Simulation summary

Y5Bi4S (yttrium bismuth sulfide) (I4/m, #87), (001) slab, slab thickness = 9.2 Å / r2SCAN / work function 3.45 eV
Co2SnGe (cobalt tin germanide) (P21/c, #14), (001) slab, slab thickness = 8.1 Å / PBEsol / work function 4.43 eV
ClCuI (P-1, #2), (100) slab, slab thickness = 12.1 Å / PBEsol / work function 6.09 eV
Ta3Mo5 intermetallic (I4/mmm, #139), (100) slab, slab thickness = 11.2 Å / mBEEF / work function 4.55 eV
Rh4NiIn5 intermetallic (P4/mmm, #123), (110) slab, slab thickness = 4.4 Å / r2SCAN / work function 4.52 eV
FMnRaSb (P4/nmm, #129), (100) slab, slab thickness = 6.7 Å / HSE03 (remark: not the ground state; doubtful: this k-mesh is coarse for a metal) / work function 2.87 eV
Ni4Cu4Zn intermetallic (I4/mmm, #139), (001) slab, slab thickness = 3.6 Å / HSE06 (remark: doubtful) / work function 4.82 eV
η-Mn3N2 (I4/mmm), (110) surface, 5.9 Å film / HSE06 (remark: not the ground state) / work function 3.51 eV
Sc2Co2Si (C2/c), (010) surface, 10.0 Å film / PBEsol / work function 3.72 eV
Cu5Al intermetallic, (10-10) thin film, thickness ≈ 8 Å, indexed as {11-20} in the underlying hexagonal cell, Ru substituted for the outermost Cu / PBEsol / work function 4.91 eV
Ru2Ir3Zn (P4/mmm), (101) surface, 13.1 Å film / BLYP / work function 4.38 eV
LaRhP (lanthanum rhodium phosphide) (P63/mmc, #194), (11-20) slab, slab thickness = 8.2 Å / PBEsol / work function 3.64 eV
LaRhSiN (P4/nmm), (100) surface, 4.0 Å film / PBEsol / work function 3.23 eV
Mg3Au4Zn intermetallic (P4/mmm, #123), (110) slab, slab thickness = 6.9 Å / r2SCAN+SOC / work function 4.27 eV
AuAg2Sn intermetallic (I-4m2, #119), (100) slab, slab thickness = 4.3 Å / r2SCAN / work function 4.25 eV
Zr2AlN (zirconium aluminum nitride) (R-3m, #166), (11-20) slab, slab thickness = 8.0 Å / optPBE-vdW / work function 3.50 eV